With r²SCAN+rVV10, we obtain for the (11-20) surface of Cd4BeTe5 (R3m) a semilocal ionisation energy of 5.33 eV and a semilocal electron affinity of 3.95 eV.
With DD-r²SCANH with spin-orbit coupling, we obtain for olivine-type Mg2SnSe4 a calculated band gap of 2.64 eV.
With DFT (r2SCAN), we obtain for KDyS2 (P63/mmc) a formation energy of -2.19 eV per atom.
With DFT (r2SCAN), we obtain for Tb16PdP15 (Im-3m) a density of 6.98 g/cm³, an energy above competing phases of 21 meV/atom and a states at Fermi level of 0.18 per eV per atom.
Calculations on Lu5Si4 (P4_12_12) with DFT (r2SCAN) yield a shear modulus of 54 GPa and a Young's modulus of 135 GPa.
With r²SCAN+rVV10, we obtain for the (110) surface of Sr2La2O5 (Cmce) (remark: may be polar) a surface energy of 1.36 J/m².
Calculations on SrPr4Sn15 (P4/mmm) with DFT (r2SCAN) yield a shear modulus of 23 GPa and a Young's modulus of 60 GPa.
With DFT (r2SCAN), we obtain for the (103) surface of Pd7SnSb2 (I4/mmm) a work function of 4.48 eV.
Calculations on La3GaO6 (Cmc2_1) with DFT (r2SCAN) yield a bulk modulus of 124 GPa.
Calculations on a neutral vacant oxygen site (Va_{O}) in CdPdO2 (Pmna) (in the oxygen-rich limit) with DFT (r2SCAN) yield a formation energy of 2.82 eV.
Calculations on Cu2ZnSiSe4 (Pmn2_1) with r²SCAN+rVV10 yield a calculated band gap of 0.95 eV. When it is measured, the band gap is 2.2 eV (wurtz-stannite, 300 K, indirect).
With r²SCAN+rVV10, we obtain for AgIn15As16 (I-43m) a formation energy of -0.29 eV per atom.